At the r2SCAN level, SrMgAg₂ (space group P6₃/mmc) shows a phonon-limited resistivity at 300 K along the best direction in r2SCAN, with any correction for spin-orbit coupling of 8.89 μΩ cm.
At the r2SCAN level, Sc₃AsS₂ (space group Immm) (spin-orbit: if heavy) shows a phonon-limited resistivity at 300 K along the best direction in r2SCAN, with any correction for spin-orbit coupling of 21.55 μΩ cm, a ratio of the highest to the lowest resistivity by direction in r2SCAN, with any correction for spin-orbit coupling of 1.08, a phonon-limited resistivity at 77 K by Ziman's formula in r2SCAN, with any correction for spin-orbit coupling of 2.73 μΩ cm, a rise of the phonon-limited resistivity with temperature at 300 K in r2SCAN, with any correction for spin-orbit coupling of 0.376 % per K, a Drude lifetime of the electrons at 300 K of 7.78 fs and a plasma energy in r2SCAN of 5.30 eV.
According to r2SCAN, Sc2Cu3Si (space group P63/mmc) has a phonon-limited resistivity at 300 K along the best direction in r2SCAN, with any correction for spin-orbit coupling of 30.83 μΩ cm.
According to r2SCAN, Ti₄Al₂ON (space group P3̄m1) has a phonon-limited resistivity at 300 K along the best direction in r2SCAN, with any correction for spin-orbit coupling of 37.16 μΩ cm.
At the r2SCAN level, Sc2AsSe (space group C2/m) (spin-orbit: if heavy) shows a phonon-limited resistivity at 300 K along the best direction in r2SCAN, with any correction for spin-orbit coupling of 18.07 μΩ cm, a ratio of the highest to the lowest resistivity by direction in r2SCAN, with any correction for spin-orbit coupling of 1.32, a phonon-limited resistivity at 77 K by Ziman's formula in r2SCAN, with any correction for spin-orbit coupling of 2.33 μΩ cm, a rise of the phonon-limited resistivity with temperature at 300 K in r2SCAN, with any correction for spin-orbit coupling of 0.377 % per K, a Drude lifetime of the electrons at 300 K in r2SCAN, with any correction for spin-orbit coupling of 12.9 fs and a plasma energy in r2SCAN, with any correction for spin-orbit coupling of 4.39 eV.
According to r2SCAN, Sc₄GeSe₃ (space group I4/mmm) has a phonon-limited resistivity at 300 K along the best direction in r2SCAN, with any correction for spin-orbit coupling of 22.13 μΩ cm.
According to r2SCAN, L12 TiPd₃ has a phonon-limited resistivity at 300 K along the best direction in r2SCAN, with any correction for spin-orbit coupling of 12.84 μΩ cm.
At the r2SCAN level, MgSc₂S₃ (space group P3̄m1) shows a phonon-limited resistivity at 300 K along the best direction in r2SCAN, with any correction for spin-orbit coupling of 48.75 μΩ cm.
At the r2SCAN level, Sc4GeN3 (space group P63/mmc) shows a phonon-limited resistivity at 300 K along the best direction in r2SCAN, with any correction for spin-orbit coupling of 22.94 μΩ cm.
At the r2SCAN level, BaNi₂Ge (space group Pmmn) shows a phonon-limited resistivity at 300 K along the best direction in r2SCAN, with any correction for spin-orbit coupling of 11.75 μΩ cm.
According to r2SCAN, Pd₃S₄ (space group R3̄m) has a phonon-limited resistivity at 300 K along the best direction in r2SCAN, with any correction for spin-orbit coupling of 26.29 μΩ cm.
At the r2SCAN level, Sc₃Ti₅N₈ (space group R3̄m) (spin-orbit: if heavy) shows a phonon-limited resistivity at 300 K along the best direction in r2SCAN, with any correction for spin-orbit coupling of 22.91 μΩ cm, a ratio of the highest to the lowest resistivity by direction in r2SCAN, with any correction for spin-orbit coupling of 1.04, a phonon-limited resistivity at 77 K by Ziman's formula in r2SCAN, with any correction for spin-orbit coupling of 1.81 μΩ cm, a rise of the phonon-limited resistivity with temperature at 300 K of 0.452 % per K, a Drude lifetime of the electrons at 300 K in r2SCAN, with any correction for spin-orbit coupling of 7.6 fs and a plasma energy in r2SCAN, with any correction for spin-orbit coupling of 5.26 eV.
According to r2SCAN, Sr₃Rh₄Si₄ (space group I4̄3m) has a phonon-limited resistivity at 300 K along the best direction in r2SCAN, with any correction for spin-orbit coupling of 81.54 μΩ cm.
According to r2SCAN, NaPd₂In₄ (space group P4/mmm) has a phonon-limited resistivity at 300 K along the best direction in r2SCAN, with any correction for spin-orbit coupling of 11.40 μΩ cm.
According to r2SCAN, Co₂Al₅ (space group P6₃/mmc) has a phonon-limited resistivity at 300 K along the best direction in r2SCAN, with any correction for spin-orbit coupling of 16.59 μΩ cm.
According to r2SCAN, La₄Zn₂O (space group I4/mmm) has a phonon-limited resistivity at 300 K along the best direction in r2SCAN, with any correction for spin-orbit coupling of 50.84 μΩ cm.
According to r2SCAN, Sc₃ZnO (space group Pm3̄m) has a phonon-limited resistivity at 300 K along the best direction in r2SCAN, with any correction for spin-orbit coupling of 23.69 μΩ cm.
At the r2SCAN level, Zr2CO (space group C2/c) shows a phonon-limited resistivity at 300 K along the best direction in r2SCAN, with any correction for spin-orbit coupling of 16.52 μΩ cm.
At the r2SCAN level, La₅As₄S (space group Immm) shows a phonon-limited resistivity at 300 K along the best direction in r2SCAN, with any correction for spin-orbit coupling of 27.95 μΩ cm.
According to r2SCAN, KZr4Se8 (space group R-3m) has a phonon-limited resistivity at 300 K along the best direction in r2SCAN, with any correction for spin-orbit coupling of 82.06 μΩ cm.
According to r2SCAN, Sc4AsS3 (space group R-3m) (spin-orbit: if heavy) has a phonon-limited resistivity at 300 K along the best direction in r2SCAN, with any correction for spin-orbit coupling of 30.92 μΩ cm, a ratio of the highest to the lowest resistivity by direction in r2SCAN, with any correction for spin-orbit coupling of 1.09, a phonon-limited resistivity at 77 K by Ziman's formula in r2SCAN, with any correction for spin-orbit coupling of 4.72 μΩ cm, a rise of the phonon-limited resistivity with temperature at 300 K in r2SCAN, with any correction for spin-orbit coupling of 0.366 % per K, a Drude lifetime of the electrons at 300 K in r2SCAN, with any correction for spin-orbit coupling of 6.1 fs and a plasma energy in r2SCAN, with any correction for spin-orbit coupling of 5.03 eV.
According to r2SCAN, fluorite-type cobalt disilicide has a phonon-limited resistivity at 300 K along the best direction in r2SCAN, with any correction for spin-orbit coupling of 9.01 μΩ cm.
According to r2SCAN, Ru₇B₃ (space group P6₃mc) has a phonon-limited resistivity at 300 K along the best direction in r2SCAN, with any correction for spin-orbit coupling of 107.11 μΩ cm.
At the r2SCAN level, Ru4Rh5 (space group I4/mmm) shows a phonon-limited resistivity at 300 K along the best direction in r2SCAN, with any correction for spin-orbit coupling of 11.98 μΩ cm.